{"compound": "0.25 ML O(fcc)/Ir(111)-(2×2)", "system": "surface O atom (bonded to Ir, and to S of the adsorbate; 0.8 Å above the adsorbate-free surface's top heavy atom) beside intact adsorbed SO2, coverage 0.98 per nm²", "method": "r2SCAN+rVV10", "remark": "a bond of the surface opens", "bond distance R(O–Ir) [Å]": 2.08, "O–S bond length to the adsorbate [Å]": 1.54}